Computed values

GAM gives SrB2C2 (I4/mcm, #140) a formation energy of -0.02 eV/atom.
DFT-LDA gives the magnesium cadmium zinc oxide MgCdZnO3 (C2/m, #12) (remark: doubtful: it includes the strain energy of another functional's geometry) a formation energy of -2.13 eV/atom.
r²SCAN predicts that Sc6As2PSb2Bi (C2/m, #12) has a formation energy of -1.31 eV/atom.
PBEsol+D3 gives Al4Ga4N7As (Cm, #8) (remark: doubtful: it includes the strain energy of another functional's geometry) a formation energy of -0.75 eV/atom.